Calculated properties

amorphous SiO2 surface with an OH density of 4.1 nm⁻², reaction O-H* + AlCl3 → O-AlCl2* + HCl, surface cell area 1.45 nm², p = 10 Pa | transition-state theory on optB88-vdW//r2SCAN+rVV10 (remark: r2SCAN+rVV10 missed its lab check on sticking probabilities; one patch of a glass that a learned potential made; the adsorbed and transition states count from slightly different forms of the surface; the slab has a lower form) | Ea(from adsorbed state, 250 °C) in the Arrhenius rate law: 0.63 eV | log10 of the rate constant from the adsorbed state in s⁻¹ at 250 °C: 5.8